DFT results

Formula	Case	Functional	Remark	Result
surface reaction MoO2Br2* + SiI3* ⟶ MoO2Br* + SiBrI3* on the Si-terminated Mo5Si3(110) slab	-	harmonic transition-state theory on r²SCAN+rVV10//rev-vdW-DF2	the same calculation in rev-vdW-DF2 missed its lab check on barriers; close to its periodic image, so may depend on the cell's size; the barrier may be far too high, as the top wasn't joined to the reactant; no saddle, as the path falls straight to the products	log₁₀(k1/s⁻¹), forward step, per site with θ = 1 for each adsorbed reactant, T = 200 °C 5.1; log₁₀(k1/s⁻¹), forward step, per site with θ = 1 for each adsorbed reactant, T = 300 °C 6.6; log₁₀(k1/s⁻¹), forward step, per site with θ = 1 for each adsorbed reactant, T = 400 °C 7.7; log10 of the reverse rate coefficient in s⁻¹ per surface site at 300 °C, for unit coverages of the reacting species 3.0
Si3H8* → SiH3SiH2* + SiH3* over CoSi(100) terminated by Co and Si, Cl precoverage 8.5 nm⁻²	surface cell area 1.17 nm²	harmonic transition-state theory on r²SCAN+rVV10//rev-vdW-DF2	the same calculation in rev-vdW-DF2 missed its lab check on clean surfaces' barriers; the surface itself rearranges; it may split as it lands; the energy of spin polarization is rev-vdW-DF2's; no saddle, and the path may rise further; the slab's lower magnetic state isn't used	lg(k_fwd/s⁻¹) at 200 °C -18.0; lg(k_fwd/s⁻¹) at 300 °C -12.4; lg(k_fwd/s⁻¹) at 400 °C -8.5